{"formula": "ZrNbFe₃Co", "sg": "R3m", "xc": "PBEsol", "remark": "not the ground state", "formation enthalpy [eV per atom]": -0.23}
{"formula": "P₂WO₈", "sg": "P-3m1", "case": "atomically thin sheet, 1-layer slab", "xc": "rVV10", "formation enthalpy [eV per atom]": -2.04}